Calculated properties

## Ti$_{6}$O (P$\bar{3}$1m), biaxially strained by -3.6% in the (11$\bar{2}$0) plane
HSE results
DOS within ~0.2 eV of E$_{F}$: 0.466 states/eV per atom
energy difference ΔE with respect to the unstrained lattice: 37.67 meV/atom
average in-plane stress (σ$_{xx}$ + σ$_{yy}$)/2 (tensile > 0): -11.64 GPa

## TlLiZnS$_{2}$ (I$\bar{4}$m2)
HSE results
computed energy band gap: 2.59 eV

## SrRhNiBiSb (P4/nmm), shear strain of +6.75% between the [100] and [001] directions
r2SCAN-L results
computed energy band gap: 0.00 eV

## SrAlGe (P$\bar{6}$m2)
rev-vdW-DF2 results
DOS within ~0.2 eV of E$_{F}$: 0.414 states/eV per atom
mean carrier speed at the Fermi energy: 6.037 10⁵ m/s